Computed values

CuZn(110)/Ta-terminated TaN(10−11) (tungsten carbide type) interface by r²SCAN+rVV10 -> work of separation W_sep 3.42 J/m², W_adh (upper limit 2 × metal surface energy) 3.23 J/m², wetting angle 0 °, interfacial distance 2.30 Å